Simulation summary

(111) AlNb6Os surface in Pm-3, No. 200 by r2SCAN → E_surf 2.6 J m-2
Ag16B8BiGa7S32 in P1, No. 1, no spin by r2SCANh → density ρ 4.82 g/cm^3
Ca2ScO3 in Immm, interstitial Ni by r2SCAN (remark: with the framework broken) → binding energy Eb of one inserted Ni atom -3.93 eV
LiGaS2 in Pna21, (010) surface by r2SCAN → E_surf 0.5 J m-2
kravtsovite (Ag2PdS) by r2SCAN → rigidity modulus 15 GPa, tensile modulus 43 GPa
Mg5O6Zn in C2/m, No. 12 by r2SCAN → calculated bandgap 4.5 eV
Hg5Lu3Tl in P63/mcm, No. 193 by r2SCAN → E_f -0.3 eV/atom
Ag2HgSiTe4 in I-42m, No. 121, point defect Rh_Ag by r2SCAN+rVV10, against HSE06's band edges → depth of the donor charge transition level from the CBM 0.40 eV, deepest defect level measured from the nearest band edge 0.27 eV, defect luminescence band maximum 0.26 eV
ordered In0.875Ga0.125Sb in P-4m2, No. 115 by HSE06+D3 → net magnetic moment μ 0.0 μB per atom
ilmenite-type NaNbO3 in R-3, (0001) surface by LDA → ionization potential (IP) 5.7 eV
(010) AuGeTe surface in Pca21, No. 29 by RPBE → E_ads(H) from RPBE 0.57 eV
Bi4CdSe7 in P-3m1, no spin by r2SCAN+D4 → volume per atom 28 Å3/atom